Computed values

Formula	Symmetry	System	Theory	Remark	Result
NbNi2	-	slab model of the (001) surface, thickness: approx. 11 Å, indexing: ordered cell	HSE06	-	density of electronic states g(E) within roughly 0.2 eV on either side of the Fermi level 0.434 states/eV per atom
Pd2NiGe4	R-3m	(11-20) face, 5.8 Å slab	r2SCAN	doubtful	density of electronic states g(E) within roughly 0.2 eV on either side of the Fermi level 0.422 states/eV per atom
La2Ni2Au	Cmmm	(110) face, 11.3 Å slab	HSEsol	-	density of electronic states g(E) within roughly 0.2 eV on either side of the Fermi level 0.648 states/eV per atom
Co2Pt3Ni4	C2/m	(001) surface, 11.1 Å film	HSE06	-	density of electronic states g(E) within roughly 0.2 eV on either side of the Fermi level 0.227 states/eV per atom; degree of spin polarisation around EF -10.01 %
Ti5Mo	P-1	(001) face, 19.8 Å slab	WC	-	density of electronic states g(E) within roughly 0.2 eV on either side of the Fermi level 1.454 states/eV per atom
Mg2Ag3In	P-3m1	(10-10) face, 12.2 Å slab	r2SCAN	-	density of electronic states g(E) within roughly 0.2 eV on either side of the Fermi level 0.282 states/eV per atom
TaCoNiSi3	R3m	(11-20) face, 7.7 Å slab	SOGGA	-	density of electronic states g(E) within roughly 0.2 eV on either side of the Fermi level 0.418 states/eV per atom
VCuAl	-	slab model of the (001) surface, roughly 8 Å in thickness, outermost Cu sites occupied by Ag	r2SCAN	-	density of electronic states g(E) within roughly 0.2 eV on either side of the Fermi level 0.624 states/eV per atom
BaRh2Ge2	I4/mmm	(101) face, 11.8 Å slab	r2SCAN+SOC	-	density of electronic states g(E) within roughly 0.2 eV on either side of the Fermi level 0.563 states/eV per atom
MgRhCuSn	F-43m	(110) face, 4.4 Å slab	vdW-DF-cx	doubtful	density of electronic states g(E) within roughly 0.2 eV on either side of the Fermi level 0.587 states/eV per atom
Sc6RhAs2	P-62m	-	r2SCAN	-	density of electronic states g(E) within roughly 0.2 eV on either side of the Fermi level 1.274 states/eV per atom
Mg3Rh2NiIn3	P-62m	(10-10) surface, 6.5 Å film	r2SCAN+rVV10	-	density of electronic states g(E) within roughly 0.2 eV on either side of the Fermi level 0.471 states/eV per atom
Sr2PtIn6	P-3m1	(10-10) face, 17.1 Å slab	PBEsol	doubtful	density of electronic states g(E) within roughly 0.2 eV on either side of the Fermi level 0.554 states/eV per atom
Mo2CoNi2Si4	P-3m1	(10-10) face, 13.0 Å slab	HSE06	-	density of electronic states g(E) within roughly 0.2 eV on either side of the Fermi level 0.430 states/eV per atom
Sc2In2S	R-3m	(11-20) face, 5.2 Å slab	LDA	-	density of electronic states g(E) within roughly 0.2 eV on either side of the Fermi level 0.954 states/eV per atom
PtCu3Zn	C2/m	(001) face, 16.5 Å slab	PBEsol	-	density of electronic states g(E) within roughly 0.2 eV on either side of the Fermi level 0.353 states/eV per atom